Computed values

Calculations on the gas-phase dissociation Co(CO)(NO)(NCMe) → Co(CO)(NO) + MeCN (NCMe: acetonitrile) with CCSD(T)//ωB97X-D3(BJ) (remark: not checked against measurements; some of this molecule's thresholds have a large triples correction) yield a 0 K bond dissociation energy of 1.41 eV.

Calculations on SnF4(AsH3) → SnF4 + AsH3 (gas phase) with CCSD(T)//ωB97X-D3(BJ) (remark: not checked against measurements) yield a 0 K bond dissociation energy of 0.38 eV.

With B2GP-PLYP-D3(BJ)//ωB97X-D3(BJ), we obtain for gas-phase Mn(OH)(N,N'-dimethylacetamidinato) → Mn(OH) + N,N'-dimethylacetamidinato (Me-amd: N,N'-dimethylacetamidinato) (remark: not checked against measurements) a 0 K bond dissociation energy of 3.98 eV.

Calculations on the gas-phase dissociation Hdmamp → dmamp + H (parent molecule: 1-dimethylamino-2-methyl-2-propanol, dmamp: 1-dimethylamino-2-methyl-2-propoxyl radical) with CCSD(T)//ωB97X-D3(BJ) (remark: not checked against measurements) yield a 0 K bond dissociation energy of 4.55 eV.

With CCSD(T)//ωB97X-D3(BJ), we obtain for the gas-phase dissociation Mo(NtBu)F → Mo(NtBu) + F (remark: not checked against measurements; some of this molecule's thresholds have a large triples correction; a ground state's spin is unsure; spin-contaminated) a 0 K bond dissociation energy of 6.16 eV.

Calculations on the gas-phase dissociation TeH(NEt2) → Te(NEt2) + H with B2GP-PLYP-D3(BJ)//ωB97X-D3(BJ) (remark: not checked against measurements) yield a 0 K bond dissociation energy of 2.37 eV.

With ωB97M-V//ωB97X-D3(BJ), we obtain for the gas-phase dissociation CoCp(CO)(SMe2) → CoCp(CO) + Me2S (remark: not checked against measurements; a ground state's spin is unsure) a 0 K bond dissociation energy of 0.59 eV.

With r2SCAN-D4//ωB97X-D3(BJ), we obtain for the gas-phase dissociation SbH(NEtMe)2 → Sb(NEtMe)2 + H (remark: not checked against measurements) a 0 K bond dissociation energy of 2.59 eV.

Calculations on the gas-phase dissociation Se(OiPr)2 → Se(OiPr) + OiPr with B2GP-PLYP-D3(BJ)//ωB97X-D3(BJ) (remark: not checked against measurements) yield a 0 K bond dissociation energy of 2.49 eV.

With CCSD(T)//ωB97X-D3(BJ), we obtain for the gas-phase dissociation PMe2(OSiMe3) → PMe2 + OSiMe3 (remark: not checked against measurements) a 0 K bond dissociation energy of 4.37 eV.

With B2GP-PLYP-D3(BJ)//ωB97X-D3(BJ), we obtain for Cl atom loss from gaseous YCl2(NiPr2) to form YCl(NiPr2) (remark: not checked against measurements) a 0 K bond dissociation energy of 5.49 eV.

Calculations on the gas-phase dissociation Ge(Me-amd)2 → Ge(Me-amd) + Me-amd (Me-amd: N,N'-dimethylacetamidinato) with B2GP-PLYP-D3(BJ)//ωB97X-D3(BJ) (remark: not checked against measurements) yield a 0 K bond dissociation energy of 3.22 eV.

Calculations on the gas-phase dissociation YCp2(SiH3) → YCp(SiH3) + Cp with r2SCAN-D4//ωB97X-D3(BJ) (remark: not checked against measurements) yield a 0 K bond dissociation energy of 4.52 eV.

With r2SCAN-D4//ωB97X-D3(BJ), we obtain for the gas-phase dissociation Mg(SiMe3)Cl → MgCl + SiMe3 (remark: not checked against measurements) a 0 K bond dissociation energy of 2.18 eV.

With ωB97M-V//ωB97X-D3(BJ), we obtain for the gas-phase dissociation MnCp(CO)2(N2) → Mn(CO)2(N2) + Cp (remark: not checked against measurements; the double hybrid and the other functionals disagree) a 0 K bond dissociation energy of 4.25 eV.

Calculations on AsCl2(NiPr2) → AsCl2 + NiPr2 (gas phase) with PBE0-D3(BJ)//ωB97X-D3(BJ) (remark: not checked against measurements) yield a 0 K bond dissociation energy of 2.44 eV.

With CCSD(T)//ωB97X-D3(BJ), we obtain for the gas-phase dissociation ZnMe(SiCl3) → Zn(SiCl3) + CH3 (remark: not checked against measurements) a 0 K bond dissociation energy of 3.12 eV.

Calculations on the gas-phase dissociation V(NtBu)H3 → VH3 + NtBu with r2SCAN-D4//ωB97X-D3(BJ) (remark: not checked against measurements; the double hybrid and the other functionals disagree) yield a 0 K bond dissociation energy of 4.45 eV.

With r2SCAN-D4//ωB97X-D3(BJ), we obtain for the gas-phase dissociation Zr(OMe)3(OSiMe3) → Zr(OMe)3 + OSiMe3 (remark: not checked against measurements) a 0 K bond dissociation energy of 5.45 eV.

With CCSD(T)//ωB97X-D3(BJ), we obtain for the gas-phase dissociation GeCl3(NCO) → GeCl3 + NCO (remark: not checked against measurements) a 0 K bond dissociation energy of 4.02 eV.

With CCSD(T)//ωB97X-D3(BJ), we obtain for the gas-phase dissociation ZnCpMe → ZnCp + CH3 (remark: not checked against measurements) a 0 K bond dissociation energy of 3.11 eV.

With PBE0-D3(BJ)//ωB97X-D3(BJ), we obtain for the gas-phase dissociation Sc(tBu)Cl2 → ScCl2 + tBu (remark: not checked against measurements) a 0 K bond dissociation energy of 2.61 eV.

Calculations on the gas-phase dissociation Si(OMe)3(dmp) → Si(OMe)3 + dmp (dmp: 3-dimethylaminopropyl) with ωB97M-V//ωB97X-D3(BJ) (remark: not checked against measurements) yield a 0 K bond dissociation energy of 4.14 eV.

With B2GP-PLYP-D3(BJ)//ωB97X-D3(BJ), we obtain for the gas-phase dissociation Fe(cod) → Fe + cod (cod: 1,5-cyclooctadiene) (remark: not checked against measurements) a 0 K bond dissociation energy of 0.44 eV.

Calculations on the gas-phase dissociation Ti(OtBu)4 → Ti(OtBu)3 + OtBu with ωB97M-V//ωB97X-D3(BJ) (remark: not checked against measurements) yield a 0 K bond dissociation energy of 4.12 eV.

Calculations on the gas-phase dissociation Co(vtms)(CO)(NO) → Co(vtms)(CO) + NO (vtms: vinyltrimethylsilane) with r2SCAN-D4//ωB97X-D3(BJ) (remark: not checked against measurements) yield a 0 K bond dissociation energy of 2.47 eV.

Calculations on the gas-phase dissociation AlMe3(thf) → AlMe3 + THF (thf: tetrahydrofuran) with CCSD(T)//ωB97X-D3(BJ) (remark: not checked against measurements) yield a 0 K bond dissociation energy of 1.01 eV.

Calculations on the gas-phase dissociation Y(OMe)3 → Y(OMe)2 + OCH3 with CCSD(T)//ωB97X-D3(BJ) (remark: not checked against measurements) yield a 0 K bond dissociation energy of 4.80 eV.

With r2SCAN-D4//ωB97X-D3(BJ), we obtain for the gas-phase dissociation YH(NMe2)2 → YH(NMe2) + NMe2 (remark: not checked against measurements) a 0 K bond dissociation energy of 3.48 eV.

Calculations on the gas-phase dissociation LaH(NMe2)2 → La(NMe2)2 + H with CCSD(T)//ωB97X-D3(BJ) (remark: not checked against measurements) yield a 0 K bond dissociation energy of 2.85 eV.

With ωB97M-V//ωB97X-D3(BJ), we obtain for the gas-phase dissociation Ti(OMe)4(OMe2) → Ti(OMe)4 + Me2O (remark: not checked against measurements) a 0 K bond dissociation energy of 0.38 eV.

With ωB97M-V//ωB97X-D3(BJ), we obtain for the gas-phase dissociation YH(tBu)2 → YH(tBu) + tBu (remark: not checked against measurements) a 0 K bond dissociation energy of 2.54 eV.